DFT results

* rhombohedral Fr2Cu3ZrF12 [No. 166]: r2SCAN total magnetic moment per atom 0.1 Bohr magnetons per atom
* cubic ErHg [No. 221]: r2SCAN K0 78 GPa
* Bi2O2(SeO4) [Ccce]: r2SCAN shifted to the HSE06 gap energy at which direct absorption first reaches 1 per micrometre 4.06 eV, theoretical absorption threshold measured from the band-gap energy 0.53 eV, energy at which direct absorption first reaches 10 per micrometre 4.90 eV, direct absorption coefficient at 589 nm 0.00 per μm, ideal solar conversion efficiency of a 0.5 micron thick PV cell without phonon-assisted absorption 0.0 %
* orthorhombic La4BiSe3 [No. 47]: r2SCAN+rVV10 Re(ε) at 633 nm 3.5, Im(ε) at 633 nm 3.9
* monoclinic YCrTiO6 [No. 9]: r2SCAN+U avg. Bader vol. (Y) 12.8 Å^3, avg. Bader vol. (Cr) 6.2 Å^3, avg. Bader vol. (Ti) 6.8 Å^3, avg. Bader vol. (O) 13.3 Å^3
* La3Pd6Zn2Al [P-3m1]: r2SCAN enthalpy of formation -0.7 eV atom⁻¹
* Li6OsN4 [P42/nmc]: r2SCAN electron effective mass m* 3.90 m₀
* monoclinic Cs2TeF7 [No. 15]: HSE06 theoretical Eg (direct) 1.70 eV, theoretical E_gap with SO coupling 1.58 eV
* orthorhombic VMoNiIr [No. 47]: r2SCAN mean atomic volume 13 Å3/atom
* Rb2CuMnS4 [Fddd]: r2SCAN+rVV10 opposite-spin valence band edge below the VBM 0.19 eV, energy separation between the spin-up and spin-down conduction band minima 1.02 eV
* orthorhombic Cs2P2Se6 [No. 71]: r2SCAN+rVV10 density of states effective mass for electrons 2.8 m₀, conduction band effective density of states Nc at 300 K 1.2e+20 cm^-3, energy distance from the lowest conduction band to the next 0.36 eV, effective mass of a hole (m*h) 1.0 m₀, hole DOS effective mass 2.9 m₀, effective density of states for holes at T = 300 K 1.3e+20 cm^-3
* Sc6Ru5Ag [Immm]: r2SCAN 11 component of the elastic stiffness tensor in Voigt notation 214 GPa, 12 component of the elastic stiffness tensor in Voigt notation 87.7 GPa, 13 component of the elastic stiffness tensor in Voigt notation 118 GPa, 22 component of the elastic stiffness tensor in Voigt notation 231 GPa, 23 component of the elastic stiffness tensor in Voigt notation 92.8 GPa, 33 component of the elastic stiffness tensor in Voigt notation 216 GPa